4H-PbI2 (space group P63mc), sheet, 1 layer / PBE+D3(BJ) / cleavage energy: 0.2 J/m²
ZrSn2S6 (space group C2/m), freestanding sheet, layer number N = 1 / HSE06@PBE / electron affinity: 5.3 eV
Co2HfSi2 (space group I4/mmm), (100) surface, 7.4 Å film / DFT-PBE (remark: doubtful: it includes the strain energy of another functional's geometry) / surface energy: 2.6 J/m²
(0001) rhombohedral elemental bismuth surface, 11.6 Å thick layer / DFT (LDA) / density of states within about 0.2 eV of the Fermi level: 0.136 states/eV per atom
ordered GaTe0.5Se0.5 (space group R3m) / DFT (LDA) / calculated gap between filled and empty levels: 0.190 eV
(110) ordered W0.5Mo0.5Si2 surface (space group Cmme), 7.8 Å thick layer / WC (remark: doubtful: it includes the strain energy of another functional's geometry) / surface energy: 2.8 J/m²
Pt10In2AsP (space group Pmmm) / DFT-PBE (remark: doubtful: it includes the strain energy of another functional's geometry) / formation energy: -0.3 eV per atom
Mn5O8 (space group C2/m), neutral vacancy on the O sublattice (VO) (site 2 of 3), 26-atom cell, Mn-rich growth conditions / DFT-PBE / formation energy: 0.9 eV
(11-20) ordered AlAs0.5Sb0.5 surface (space group P3m1), 12.5 Å thick layer / DFT-PBEsol / surface energy: 0.6 J/m²
YScGeSiO7 (space group P1) / DFT-PBEsol / formation energy: -3.0 eV per atom
ZnGeN2 (zinc germanium dinitride) (space group R3m), (11-20) slab, 8.1 Å thick layer / DFT-PBE / mean distance to the nearest neighbour: 1.865 Å / distance between the film's outermost nuclei: 6.997 Å / shortest distance between two atoms: 1.757 Å
(11-20) AlInO3 surface (space group R3c), 7.7 Å thick layer / HSE06@PBE / ionization potential: 7.8 eV